zircon-type HfSiO$_4$, Pt on the Si site
functional: r2SCAN meta-GGA
remark: this charge state isn't settled
distance from the Pt atom to its nearest neighbour, O (charge +2): 1.81 Å
displacement of the Pt atom from the lattice site (charge +2): 0.30 Å

ordered Hf$_{0.5}$Zr$_{0.5}$O$_2$ (Cmmm), Pt on the Zr site
functional: HSE06 hybrid DFT
distance from the Pt atom to its nearest neighbour, O (charge +2): 1.93 Å
displacement of the Pt atom from the lattice site (charge +2): 0.00 Å
distance from the Pt atom to its nearest neighbour, O (charge +1): 1.95 Å
displacement of the Pt atom from the lattice site (charge +1): 0.00 Å
distance from the Pt atom to its nearest neighbour, O (charge 0): 2.03 Å
displacement of the Pt atom from the lattice site (charge 0): 0.01 Å